r2SCAN+rVV10 run on Rb5Ce2GdS8 (space group C2/m) (remark: the magnetic order is undecided) finished: largest site-resolved magnetic moment = 6.97 μ_B, volume magnetization μ0M = 0.06 T
r²SCAN run on Li5AlO4(101) surface (space group Pmmn) finished: ionization potential (IP) = 4.97 eV
r2SCAN+rVV10 run on LiPaO3(0001) surface (space group R-3) finished: ionization potential (IP) = 6.47 eV
r2SCAN+rVV10 run on SrBeI4 (space group P21/c) finished: calculated band gap = 3.92 eV